DFT results

Compound  Space group  Case  Theory  Valence band maximum below the vacuum level [eV]
CdZn2As2 (101)  No. 137  -  r2SCAN+rVV10  4.71
AlAsO4  Cmmm  (100) surface  r2SCAN  7.94